Simulation summary

crystal & case & functional & remark & thickness below which it is more stable than the wurtzite (P63mc) phase (at that phase's density) [nm] \\
\hline
free film of body-centred tetragonal (P42/mnm) AlN & bare, from bulk and surface energies alone & r2SCAN+rVV10 & this method missed its lab check & 2.5 \\